{"formula": "amorphous multicomponent oxide with In, Ga and Zn cations in a mole ratio of 5:1:6", "case": "O atom (bonded to 2 In and 1 Zn at 1.94 to 2.19 Å), quenched sample no. 5, free of defects", "xc": "LAK on r2SCAN geometries", "remark": "such values missed their lab check; a learned potential made the glass", "oxygen-17 quadrupolar coupling C_Q [MHz]": 3.97}
{"formula": "amorphous multicomponent oxide with In, Ga and Zn cations in a mole ratio of 1:3:2", "case": "O atom (bonded to 2 Ga and 2 Zn; 3.00 Å from the defect) at an O vacancy holding one H (charge +1; as H on metal; the missing O was bonded to 2 Ga and 1 Zn; nearest metals Ga at 1.8 Å, Zn at 2.0 Å, Ga at 2.8 Å, Zn at 3.3 Å and Ga at 3.5 Å)", "xc": "DFT (r2SCAN)", "remark": "such values missed their lab check; a learned potential made the glass; includes a lasting rearrangement of the glass", "oxygen-17 quadrupolar coupling C_Q [MHz]": 2.76, "quadrupolar asymmetry": 0.05}
{"formula": "amorphous In-Ga-Zn oxide (In:Ga:Zn = 2:1:3)", "case": "O atom (bonded to 2 In and 1 Ga at 1.92 to 2.11 Å), defect-free, quenched sample 7", "xc": "LAK on r2SCAN geometries", "remark": "such values missed their lab check; a learned potential made the glass", "oxygen-17 quadrupolar coupling C_Q [MHz]": 5.59}
{"formula": "amorphous ternary oxide containing gallium and zinc in a mole ratio of 1 to 1", "case": "O atom (bonded to 2 Ga and 1 Zn; 3.42 Å from the defect) at an O vacancy (charge +2; the missing O was bonded to 2 Ga and 1 Zn; nearest metals Ga at 3.0 Å, Zn at 3.0 Å, Ga at 3.0 Å, Ga at 3.0 Å and Ga at 3.7 Å)", "xc": "HSE06 on r2SCAN geometries", "remark": "such values missed their lab check; a learned potential made the glass; includes a lasting rearrangement of the glass", "oxygen-17 quadrupolar coupling C_Q [MHz]": 6.75}
{"formula": "amorphous In-Ga oxide (In:Ga = 1:2)", "case": "O atom (bonded to 1 In and 2 Ga; 2.49 Å from the defect) at interstitial H (charge -1; as H on metal; nearest metals In at 1.8 Å, Ga at 1.9 Å, Ga at 2.6 Å, In at 2.7 Å and Ga at 3.2 Å)", "xc": "LAK on r2SCAN geometries", "remark": "such values missed their lab check; a learned potential made the glass; usually not the lowest form at this charge", "oxygen-17 quadrupolar coupling C_Q [MHz]": 4.03}
{"formula": "amorphous ternary oxide containing indium and zinc in a mole ratio of 2 to 1", "case": "O atom (bonded to 2 In and 2 Zn; 3.67 Å from the defect) at an O vacancy (charge 0; the missing O was bonded to 3 In and 1 Zn; nearest metals In at 2.0 Å, In at 2.1 Å, In at 2.5 Å, Zn at 2.8 Å and In at 3.0 Å)", "xc": "HSE06 on r2SCAN geometries", "remark": "such values missed their lab check; a learned potential made the glass; it may ionize in a larger cell", "oxygen-17 quadrupolar coupling C_Q [MHz]": -2.39}
{"formula": "amorphous multicomponent oxide with In, Ga and Zn cations in a mole ratio of 3:2:1", "case": "O atom (bonded to 2 In and 1 Ga; 3.02 Å from the defect) at interstitial H (charge -1; as a hydroxyl; nearest metals Ga at 2.4 Å, In at 2.8 Å, In at 3.0 Å, In at 3.2 Å and Ga at 3.2 Å)", "xc": "HSE06 on r2SCAN geometries", "remark": "such values missed their lab check; a learned potential made the glass; it may ionize in a larger cell; metals trap two of the electrons, and in HSE06 such forms are almost never as stable as charge +1; includes a lasting rearrangement of the glass", "oxygen-17 quadrupolar coupling C_Q [MHz]": 6.65}
{"formula": "amorphous multicomponent oxide with In, Ga and Zn cations in a mole ratio of 4:1:1", "case": "O atom (bonded to 2 In and 2 Ga; 2.62 Å from the defect) at interstitial H (charge -1; as H on metal; nearest metals Zn at 1.6 Å, In at 1.9 Å, Ga at 2.8 Å, In at 2.9 Å and Ga at 3.0 Å)", "xc": "LAK on r2SCAN geometries", "remark": "such values missed their lab check; a learned potential made the glass; usually not the lowest form at this charge; includes a lasting rearrangement of the glass; the sign means little, as η is near 1", "oxygen-17 quadrupolar coupling C_Q [MHz]": -3.63}
{"formula": "amorphous In-Ga-Zn oxide (In:Ga:Zn = 2:3:1)", "case": "O atom (bonded to 3 In; 2.80 Å from the defect) at interstitial H (charge -1; as a hydroxyl; nearest metals Zn at 2.3 Å, Zn at 2.4 Å, In at 2.6 Å, Ga at 2.6 Å and Ga at 2.7 Å)", "xc": "LAK on r2SCAN geometries", "remark": "such values missed their lab check; a learned potential made the glass; metals trap two of the electrons, and in HSE06 such forms are almost never as stable as charge +1; includes a lasting rearrangement of the glass", "oxygen-17 quadrupolar coupling C_Q [MHz]": 4.52}
{"formula": "amorphous ternary oxide containing gallium and zinc in a mole ratio of 1 to 2", "case": "O atom (bonded to 4 Zn; 3.53 Å from the defect) at interstitial H (charge -1; as H on metal; nearest metals Zn at 1.7 Å, Zn at 1.8 Å, Zn at 1.9 Å, Zn at 2.6 Å and Zn at 3.3 Å)", "xc": "DFT (r2SCAN)", "remark": "such values missed their lab check; a learned potential made the glass; usually not the lowest form at this charge", "oxygen-17 quadrupolar coupling C_Q [MHz]": -2.70, "quadrupolar asymmetry": 0.64}
{"formula": "amorphous Ga-Zn oxide (Ga:Zn = 5:1)", "case": "O atom (bonded to 3 Ga; 2.75 Å from the defect) at an O vacancy (charge +2; the missing O was bonded to 3 Ga; nearest metals Ga at 1.6 Å, Ga at 2.2 Å, Ga at 2.6 Å, Ga at 3.3 Å and Ga at 3.4 Å)", "xc": "HSE06 on r2SCAN geometries", "remark": "such values missed their lab check; a learned potential made the glass; includes a lasting rearrangement of the glass", "oxygen-17 quadrupolar coupling C_Q [MHz]": 4.81}
{"formula": "amorphous ternary oxide containing indium and zinc in a mole ratio of 1 to 2", "case": "O atom (bonded to 2 In and 2 Zn; 2.42 Å from the defect) at an O vacancy (charge +2; the missing O was bonded to 2 In and 2 Zn; nearest metals Zn at 2.1 Å, Zn at 2.3 Å, In at 2.4 Å, In at 2.4 Å and Zn at 2.8 Å)", "xc": "LAK on r2SCAN geometries", "remark": "such values missed their lab check; a learned potential made the glass; includes a lasting rearrangement of the glass", "oxygen-17 quadrupolar coupling C_Q [MHz]": -3.13}
{"formula": "amorphous In-Ga-Zn oxide (In:Ga:Zn = 2:1:2)", "case": "O atom (bonded to 1 In and 3 Zn; 3.05 Å from the defect) at an O vacancy holding one H (charge +1; as H on metal; the missing O was bonded to 2 Ga and 1 Zn; nearest metals Ga at 1.7 Å, Zn at 2.1 Å, Ga at 2.8 Å, Zn at 2.9 Å and In at 3.4 Å)", "xc": "DFT (r2SCAN)", "remark": "such values missed their lab check; a learned potential made the glass; includes a lasting rearrangement of the glass", "oxygen-17 quadrupolar coupling C_Q [MHz]": 1.61, "quadrupolar asymmetry": 0.83}
{"formula": "amorphous ternary oxide containing indium and gallium in a mole ratio of 3 to 1", "case": "O atom (bonded to 2 In and 1 Ga; 3.01 Å from the defect) at an O vacancy with one H 2.6 Å away (charge -1; as H on metal; the missing O was bonded to 3 In; the metals nearest to the vacant site are In at 1.6 Å, In at 2.2 Å, In at 2.5 Å, In at 2.8 Å and Ga at 3.0 Å)", "xc": "DFT (r2SCAN)", "remark": "such values missed their lab check; a learned potential made the glass; it may ionize in a larger cell; metals trap two of the electrons, and in HSE06 such forms are almost never as stable as charge +1", "oxygen-17 quadrupolar coupling C_Q [MHz]": 4.58, "quadrupolar asymmetry": 0.42}
{"formula": "amorphous ternary oxide containing indium and gallium in a mole ratio of 1 to 1", "case": "O atom (bonded to 1 In and 2 Ga; 3.62 Å from the defect) at interstitial H (charge +1; as a hydroxyl; nearest metals In at 2.4 Å, Ga at 2.4 Å, Ga at 2.5 Å, In at 2.6 Å and In at 3.8 Å)", "xc": "HSE06 on r2SCAN geometries", "remark": "such values missed their lab check; a learned potential made the glass", "oxygen-17 quadrupolar coupling C_Q [MHz]": 3.67}
{"formula": "amorphous ternary oxide containing gallium and zinc in a mole ratio of 1 to 5", "case": "O atom (bonded to 1 Ga and 3 Zn; 2.95 Å from the defect) at interstitial H (charge +1; as a hydroxyl; nearest metals Zn at 2.3 Å, Zn at 2.3 Å, Zn at 2.5 Å, Zn at 2.6 Å and Zn at 2.6 Å)", "xc": "LAK on r2SCAN geometries", "remark": "such values missed their lab check; a learned potential made the glass", "oxygen-17 quadrupolar coupling C_Q [MHz]": 3.73}